FePt3Ni3 [R3m], (11-20) surface, 5.3 Å film | DFT-PBEsol | density of states within about 0.2 eV of the Fermi level 1.618 states/eV per atom | spin polarisation near the Fermi level -58.92 % | largest spin moment on one atom 3.047 μB